First-principles data

Compound, Symmetry, Case, Functional, Remark, Result, observed
TiNiCuIn, F4̄3m, -, DFT-HSE06, -, elastic constant C44 82.48 GPa; Poisson's ratio (Hill average) 0.334; longitudinal speed of sound in a polycrystal 5.150 km/s; transverse speed of sound in a polycrystal 2.571 km/s; elastic Debye temperature 352.7 K, -
La₂NiInC, P4/mmm, -, DFT-r2SCAN, -, volume 22.6 Å³ per atom, -
silicon(IV) oxide, Pnma, -, SevenNet-0 (machine-learned potential), -, formation energy -2.58 eV per atom, "SiO2 (alpha quartz, P3121): formation enthalpy -910.94 kJ/mol"
Rh2O3(II)-type gallia, -, +1% strain applied along the [001] axis, GW (G₀W₀@r2SCAN), -, calculated band gap 4.59 eV, "unstrained Ga2O3 (β, C2/m): band gap 4.7 eV (approximate)"
Cu₂ZnSiS₂Te₂, C2, -, DFT-r2SCAN, -, mean electron effective mass 0.17 electron masses, -
Ag₂Al, Cmcm, -, PET-OMAD-S (machine-learned potential), -, volume 16.0 Å³ per atom, -
WMo2, Fd-3m, -, r2SCAN+rVV10, -, volume 16.0 Å³ per atom, -
K₂CaCl₄, C2/m, ε_biax = -1% in the (010) plane, DFT-HSE06, -, calculated smallest direct gap 6.502 eV, -
C, Fd-3m, "+3% biaxial strain in the (110) plane, other dimensions held", DFT-r2SCAN, -, mean distance to the nearest neighbour 1.557 Å; shortest distance from C to its first shell of neighbours 1.557 Å; longest distance from C to its first shell of neighbours 1.588 Å, -
Ge2ZnS2Te, P3m1, -, DFT-PBEsol, doubtful: the cell is unstable against strain in DFT, elastic constant C11 80.44 GPa; elastic constant C12 43.54 GPa; elastic constant C13 14.85 GPa; elastic constant C33 28.99 GPa; elastic constant C44 -19.54 GPa, -
MgAl₂TiO₆, R3, -2.4% strain applied along the [0001] axis, DFT-HSE06, -, lowest optical phonon at the zone centre (negative if imaginary) 258.9 cm⁻¹, -
InAl₃N₂As₂, P3m1, -, DFT-PBEsol, -, bulk modulus 98 GPa, -